First-principles data

With DFT-r2SCAN, we obtain for the (201) surface of TcSi (P213) a γ$_{surf}$ of 2.53 J/m2.

Calculations on the (0001) surface of Ag3NSeO3 (R3c) with DFT-r2SCAN (remark: may be polar) yield a γ$_{surf}$ of 0.63 J/m2.

Calculations on the (201) surface of HgTeSe2 (C2/m) with r2SCAN+rVV10 yield a γ$_{surf}$ of 0.29 J/m2.

With r2SCAN+rVV10, we obtain for a (110) slab of CaHgCd$_2$Se$_4$ (I-42m, #121) (remark: perhaps lowered by a distortion) a γ$_{surf}$ of 0.43 J/m2.

Calculations on the (11-20) surface of Mg5CdS6 (P31m) with DFT-r2SCAN yield a γ$_{surf}$ of 0.60 J/m2.

With DFT-r2SCAN, we obtain for a (110) slab of Zr$_4$NiCu (I422, #97) (NSP calculation) a γ$_{surf}$ of 1.94 J/m2.

With DFT-r2SCAN, we obtain for a (11-26) slab of GaSn$_2$Bi (R3m, #160) a γ$_{surf}$ of 0.53 J/m2.

With r2SCAN+rVV10, we obtain for a (0001) slab of Hf$_2$CuAl$_3$ (R-3m, #166) a γ$_{surf}$ of 2.33 J/m2.

With r2SCAN+rVV10, we obtain for a (101) slab of Nb$_3$SeS$_3$ (P2$_1$/m, #11) a γ$_{surf}$ of 1.08 J/m2.

Calculations on the (0001) surface of Mn3CoSi4 (R3) with DFT-r2SCAN yield a γ$_{surf}$ of 1.98 J/m2.

With DFT-r2SCAN, we obtain for a (331) slab of Ba$_2$SrSeO$_6$ (Fm-3m, #225) a γ$_{surf}$ of 1.00 J/m2.

With DFT-r2SCAN, we obtain for a (001) slab of ZrCd (P4/nmm, #129) a γ$_{surf}$ of 0.94 J/m2.

With DFT-r2SCAN, we obtain for a (011) slab of Sc$_2$TeS$_2$ (Immm, #71) a γ$_{surf}$ of 0.38 J/m2.

Calculations on a (10-11) slab of trigonal barium silicide (P-3m1, #164) with DFT-r2SCAN yield a γ$_{surf}$ of 0.50 J/m2.

With DFT-r2SCAN, we obtain for the (001) surface of YNb2Al4 (I4/mmm) a γ$_{surf}$ of 1.94 J/m2.

Calculations on a (010) slab of perovskite cadmium metatitanate (Pnma, #62) with DFT-r2SCAN yield a γ$_{surf}$ of 1.12 J/m2.